compound  case  theory  result
gaseous AlMe(NMe2)2  name: bis(dimethylamido)(methyl)aluminium  ωB97M-V//ωB97X-D3(BJ)  N 2p character of the vertically ionized orbital 76 %; H 1s character of the vertically ionized orbital 18 %; √⟨r²⟩ of the orbital emptied upon vertical ionization 2.3 Å
gaseous AlH2(NHtBu)  name: (tert-butylamido)dihydridoaluminium  ωB97M-V//ωB97X-D3(BJ)  N 2p character of the vertically ionized orbital 74 %; C 2p character of the vertically ionized orbital 12 %; Al 3p character of the vertically ionized orbital 8 %; √⟨r²⟩ of the orbital emptied upon vertical ionization 1.5 Å
gaseous WO2(NH2)2  name: diamidodioxotungsten  ωB97M-V//ωB97X-D3(BJ)  N 2p character of the vertically ionized orbital 90 %; O 2p character of the vertically ionized orbital 9 %; √⟨r²⟩ of the orbital emptied upon vertical ionization 1.9 Å
gaseous Zr(NH2)3(NMe2)  name: triamido(dimethylamido)zirconium  ωB97M-V//ωB97X-D3(BJ)  N 2p character of the vertically ionized orbital 70 %; H 1s character of the vertically ionized orbital 17 %; Zr 4d character of the vertically ionized orbital 8 %; √⟨r²⟩ of the orbital emptied upon vertical ionization 1.6 Å
gaseous SnMe3(dmp)  name: (3-dimethylaminopropyl)trimethyltin  ωB97M-V//ωB97X-D3(BJ)  N 2p character of the vertically ionized orbital 52 %; C 2p character of the vertically ionized orbital 23 %; H 1s character of the vertically ionized orbital 17 %; √⟨r²⟩ of the orbital emptied upon vertical ionization 2.4 Å
gaseous AlCl2(NMe2)  name: dichloro(dimethylamido)aluminium  ωB97M-V//ωB97X-D3(BJ)  N 2p character of the vertically ionized orbital 70 %; H 1s character of the vertically ionized orbital 18 %; C 2p character of the vertically ionized orbital 4 %; √⟨r²⟩ of the orbital emptied upon vertical ionization 1.5 Å
gaseous ZrCp(NH2)3  name: triamido(cyclopentadienyl)zirconium  ωB97M-V//ωB97X-D3(BJ)  N 2p character of the vertically ionized orbital 73 %; C 2p character of the vertically ionized orbital 18 %; Zr 4d character of the vertically ionized orbital 8 %; √⟨r²⟩ of the orbital emptied upon vertical ionization 2.1 Å
gaseous BCl2(NHtBu)  name: (tert-butylamino)dichloroborane  ωB97M-V//ωB97X-D3(BJ)  N 2p character of the vertically ionized orbital 59 %; Cl 3p character of the vertically ionized orbital 17 %; C 2p character of the vertically ionized orbital 15 %; √⟨r²⟩ of the orbital emptied upon vertical ionization 1.8 Å
gaseous Al(NCO)3  name: tris(isocyanato)aluminium  ωB97M-V//ωB97X-D3(BJ)  N 2p character of the vertically ionized orbital 62 %; O 2p character of the vertically ionized orbital 34 %; √⟨r²⟩ of the orbital emptied upon vertical ionization 2.9 Å
gaseous HfCl3(NHtBu)  name: (tert-butylamido)trichlorohafnium  ωB97M-V//ωB97X-D3(BJ)  N 2p character of the vertically ionized orbital 67 %; C 2p character of the vertically ionized orbital 12 %; Hf 5d character of the vertically ionized orbital 9 %; Cl 3p character of the vertically ionized orbital 7 %; √⟨r²⟩ of the orbital emptied upon vertical ionization 1.7 Å
gaseous Zn(NEt2)2  name: bis(diethylamido)zinc  ωB97M-V//ωB97X-D3(BJ)  N 2p character of the vertically ionized orbital 75 %; H 1s character of the vertically ionized orbital 18 %; √⟨r²⟩ of the orbital emptied upon vertical ionization 1.5 Å
gaseous SH(NMe2)  name: (dimethylamido)hydridosulfur  ωB97M-V//ωB97X-D3(BJ)  N 2p character of the vertically ionized orbital 66 %; H 1s character of the vertically ionized orbital 22 %; C 2p character of the vertically ionized orbital 4 %; √⟨r²⟩ of the orbital emptied upon vertical ionization 1.5 Å
gaseous HfCl2(NH2)2  name: diamidodichlorohafnium  ωB97M-V//ωB97X-D3(BJ)  N 2p character of the vertically ionized orbital 80 %; Cl 3p character of the vertically ionized orbital 12 %; Hf 5d character of the vertically ionized orbital 6 %; √⟨r²⟩ of the orbital emptied upon vertical ionization 1.6 Å
gaseous GaMe2(NiPr2)  name: (diisopropylamido)dimethylgallium  ωB97M-V//ωB97X-D3(BJ)  N 2p character of the vertically ionized orbital 72 %; C 2p character of the vertically ionized orbital 14 %; Ga 4p character of the vertically ionized orbital 7 %; √⟨r²⟩ of the orbital emptied upon vertical ionization 1.6 Å
gaseous Sn(NEtMe)3  name: tris(ethylmethylamido)tin  ωB97M-V//ωB97X-D3(BJ)  N 2p character of the vertically ionized orbital 43 %; Sn 5p character of the vertically ionized orbital 24 %; Sn 5s character of the vertically ionized orbital 18 %; H 1s character of the vertically ionized orbital 8 %; C 2p character of the vertically ionized orbital 5 %; √⟨r²⟩ of the orbital emptied upon vertical ionization 2.3 Å
gaseous BMe2(NH2)  name: aminodimethylborane  ωB97M-V//ωB97X-D3(BJ)  N 2p character of the vertically ionized orbital 78 %; B 2p character of the vertically ionized orbital 9 %; C 2p character of the vertically ionized orbital 6 %; H 1s character of the vertically ionized orbital 6 %; √⟨r²⟩ of the orbital emptied upon vertical ionization 1.4 Å
gaseous PCl2(NEtMe)  name: dichloro(ethylmethylamino)phosphine  ωB97M-V//ωB97X-D3(BJ)  N 2p character of the vertically ionized orbital 63 %; Cl 3p character of the vertically ionized orbital 13 %; H 1s character of the vertically ionized orbital 11 %; C 2p character of the vertically ionized orbital 9 %; √⟨r²⟩ of the orbital emptied upon vertical ionization 1.8 Å
gaseous SiF4(NH3)  name: amminetetrafluorosilicon  ωB97M-V//ωB97X-D3(BJ)  N 2p character of the vertically ionized orbital 49 %; F 2p character of the vertically ionized orbital 44 %; N 2s character of the vertically ionized orbital 5 %; √⟨r²⟩ of the orbital emptied upon vertical ionization 1.6 Å
gaseous InCl2(NEt2)  name: dichloro(diethylamido)indium  ωB97M-V//ωB97X-D3(BJ)  N 2p character of the vertically ionized orbital 71 %; H 1s character of the vertically ionized orbital 12 %; C 2p character of the vertically ionized orbital 7 %; In 5p character of the vertically ionized orbital 4 %; √⟨r²⟩ of the orbital emptied upon vertical ionization 1.6 Å
gaseous Ga(NEtMe)3  name: tris(ethylmethylamido)gallium  ωB97M-V//ωB97X-D3(BJ)  N 2p character of the vertically ionized orbital 76 %; H 1s character of the vertically ionized orbital 14 %; C 2p character of the vertically ionized orbital 6 %; √⟨r²⟩ of the orbital emptied upon vertical ionization 2.1 Å
gaseous TiCl3(NCO)  name: trichloro(isocyanato)titanium  ωB97M-V//ωB97X-D3(BJ)  N 2p character of the vertically ionized orbital 45 %; Cl 3p character of the vertically ionized orbital 26 %; O 2p character of the vertically ionized orbital 24 %; √⟨r²⟩ of the orbital emptied upon vertical ionization 2.2 Å
gaseous ZrCl3(NHMe)  name: trichloro(methylamido)zirconium  ωB97M-V//ωB97X-D3(BJ)  N 2p character of the vertically ionized orbital 69 %; Cl 3p character of the vertically ionized orbital 9 %; H 1s character of the vertically ionized orbital 9 %; Zr 4d character of the vertically ionized orbital 8 %; √⟨r²⟩ of the orbital emptied upon vertical ionization 1.6 Å
gaseous SiBr(NMe2)3  name: bromotris(dimethylamino)silane  ωB97M-V//ωB97X-D3(BJ)  N 2p character of the vertically ionized orbital 68 %; H 1s character of the vertically ionized orbital 17 %; Br 4p character of the vertically ionized orbital 7 %; C 2p character of the vertically ionized orbital 4 %; √⟨r²⟩ of the orbital emptied upon vertical ionization 1.8 Å
gaseous Rh(Me-amd)(CO)2  name: dicarbonyl(N,N'-dimethylacetamidinato)rhodium  ωB97M-V//ωB97X-D3(BJ)  N 2p character of the vertically ionized orbital 70 %; Rh 4d character of the vertically ionized orbital 15 %; H 1s character of the vertically ionized orbital 8 %; √⟨r²⟩ of the orbital emptied upon vertical ionization 1.9 Å